According to r2SCAN+rVV10, a short-circuited Mo(111)/wurtzite Al0.86B0.14N(0001)/Mo(111) capacitor (8 cation planes thick, ordered alloy with zigzag chains of the rarer cation, bcc Mo strained to fit the film, abrupt single-domain model, at the interface that the polarization points away from) (remark: not checked against measurements) has an areal number density of film N to electrode Mo contacts of 17.9 per nm², a smallest interatomic separation between film-side N and electrode-side Mo of 1.97 angstrom, an average N(film)–Mo(electrode) contact distance of 2.31 angstrom, an areal number density of film B to electrode Mo contacts of 1.8 per nm², a smallest interatomic separation between film-side B and electrode-side Mo of 2.42 angstrom and an average B(film)–Mo(electrode) contact distance of 2.42 angstrom.

According to r2SCAN+rVV10, a shorted capacitor of wurtzite Al0.67Sc0.33N (0001) between Mo(110) electrodes (8 cation planes thick, ordered alloy with zigzag chains of the rarer cation, bcc Mo strained to fit the film, abrupt single-domain model, with 1/3 H added for each outermost cation at its top interface, polarized away from the top interface, at the interface that the polarization points toward) (remark: not checked against measurements) has an areal number density of film N to electrode Mo contacts of 1.2 per nm², a smallest interatomic separation between film-side N and electrode-side Mo of 2.64 angstrom, an average N(film)–Mo(electrode) contact distance of 2.64 angstrom, an areal number density of film Al to electrode Mo contacts of 19.3 per nm², a smallest interatomic separation between film-side Al and electrode-side Mo of 2.75 angstrom and an average Al(film)–Mo(electrode) contact distance of 3.00 angstrom.